| Crystal | Symmetry | Case | Functional | Remark | Result |
|---|---|---|---|---|---|
| anatase TiO2 | I41/amd | Al on Ti's site next to F on O's site, charge 0 | DFT-r2SCAN | such values missed their lab check | O 1s XPS binding energy shift from the pristine host (initial-state approximation, one atom 3.6 Å away from the defect center) 0.00 eV; O 1s XPS binding energy shift from the pristine host (initial-state approximation, one atom 4.4 Å away from the defect center) 0.22 eV; O 1s XPS binding energy shift from the pristine host (initial-state approximation, one atom 4.8 Å away from the defect center) 0.27 eV |
| Si(110):H (1 H per top Si) | - | etch step (*Si)(*SiH)2SiF + H2O(g) → (*SiH)2SiF(OH) + *SiH (H2O breaking the Si-Si back bond), 1.25 nm² cell | transition-state theory on rev-vdW-DF2//r²SCAN+rVV10 | r2SCAN+rVV10 missed its lab check on barriers; a higher saddle may lie on the way | log10 of the reaction rate per free site in s⁻¹ from the gas phase at 1 Torr and 25 °C -15.2; log10 of the reaction rate per free site in s⁻¹ from the gas phase at 1 Torr and 250 °C -7.7; log10 of the reaction rate per free site in s⁻¹ from the gas phase at 1 Torr and 600 °C -3.5; log10 of the forward rate constant (s⁻¹) at 25 °C, starting from the adsorbed reactant -9.4; log10 of the forward rate constant (s⁻¹) at 250 °C, starting from the adsorbed reactant -0.8 |
| Mo(NO) adsorbed on Mo(110) | - | - | rev-vdW-DF2 | this method missed its lab check; a ligand is bound by another atom than usual; some starts fell apart, so it may be short-lived | formation energy relative to Mo(s), NH3(g), H2O(g) and H2(g) 1.50 eV |
| isolated slab with 6 metal-atom layers built from bulk antipolar Pbca ZrO2 in the (100) orientation | - | indexed on a 10.1 × 5.3 × 5.1 Å cell, with 1 NH3 taken up on each face per 27 Å² cell | r²SCAN+rVV10 | not checked against measurements | in-plane surface stress τ in the direction of the 5.08 Å cell vector (positive in tension) -2.27 N/m; in-plane surface stress normal to the 5.08 Å lattice vector (positive = tensile) 0.32 N/m; absolute in-plane shear surface stress parallel to the 5.08 Å cell edge 0.52 N/m |